Calculated properties

r2SCAN predicts that PdSbO4 [Cmmm] has a volumetric mass density of 6.98 g/cc, an energy relative to competing phases of 34 meV per atom, a cohesion energy of 4.02 eV/atom and a DOS at E_F of 0.19 per eV per atom.
r²SCAN+rVV10 gives Sr2CuH5 [Ama2] a volumetric mass density of 3.75 g/cc and a cohesion energy of 3.00 eV/atom.
r2SCAN predicts that Zr3C2As2 [P-3m1] has a volumetric mass density of 6.51 g/cc, an energy relative to competing phases of 241 meV per atom, a cohesion energy of 6.24 eV/atom and a DOS at E_F of 0.40 per eV per atom.
r2SCAN gives Lu3Ni2 [C2/m] a volumetric mass density of 10.38 g/cc, an energy relative to competing phases of -1 meV per atom, a cohesion energy of 4.83 eV/atom and a DOS at E_F of 0.67 per eV per atom.
r²SCAN+rVV10 gives Ti4Sb2Se3S8 [P3] a volumetric mass density of 3.75 g/cc, an energy relative to competing phases of 41 meV per atom, a cohesion energy of 4.52 eV/atom and a DOS at E_F of 0.20 per eV per atom.
r2SCAN predicts that CsThIr4Si4 [P4/mmm] has a volumetric mass density of 9.96 g/cc, an energy relative to competing phases of 98 meV per atom, a cohesion energy of 6.16 eV/atom and a DOS at E_F of 0.48 per eV per atom.
r²SCAN+rVV10 predicts that In3AlAs4 [P-43m] has a volumetric mass density of 5.23 g/cc, an energy relative to competing phases of 8 meV per atom and a cohesion energy of 3.40 eV/atom.
r2SCAN predicts that Cs3Sc7Zr3S15 [Cm] has a volumetric mass density of 3.55 g/cc, an energy relative to competing phases of 29 meV per atom and a cohesion energy of 5.31 eV/atom.
r²SCAN+rVV10 predicts that Pb(SO4)F2 [P21/c] has a volumetric mass density of 5.41 g/cc, an energy relative to competing phases of 131 meV per atom and a cohesion energy of 3.92 eV/atom.
r2SCAN gives Ir4Sn5 [P-4c2] a volumetric mass density of 12.57 g/cc, an energy relative to competing phases of 49 meV per atom, a cohesion energy of 5.20 eV/atom and a DOS at E_F of 0.05 per eV per atom.
r2SCAN gives HfGaAlGe [I-4m2] a volumetric mass density of 8.56 g/cc, an energy relative to competing phases of 68 meV per atom, a cohesion energy of 4.52 eV/atom and a DOS at E_F of 0.44 per eV per atom.
r2SCAN gives Nb7C3N6 [P-31m] a volumetric mass density of 6.77 g/cc, an energy relative to competing phases of 215 meV per atom, a cohesion energy of 6.91 eV/atom and a DOS at E_F of 0.21 per eV per atom.
r2SCAN gives GdHf16V(CN2)9N18 [Cm] a volumetric mass density of 7.79 g/cc, an energy relative to competing phases of 34 meV per atom and a cohesion energy of 6.81 eV/atom.
r2SCAN predicts that Ni9IrPt2 [C2/m] has a volumetric mass density of 13.04 g/cc, an energy relative to competing phases of 5 meV per atom, a cohesion energy of 5.09 eV/atom and a DOS at E_F of 1.03 per eV per atom.
r2SCAN gives Ta16Os16Ir16Zn15Al [I-43m] a volumetric mass density of 17.55 g/cc, an energy relative to competing phases of 13 meV per atom, a cohesion energy of 6.67 eV/atom and a DOS at E_F of 0.26 per eV per atom.
r2SCAN predicts that lithium copper vanadate (LiCuVO4) [Imma] has a volumetric mass density of 4.34 g/cc, an energy relative to competing phases of 5 meV per atom and a cohesion energy of 5.10 eV/atom.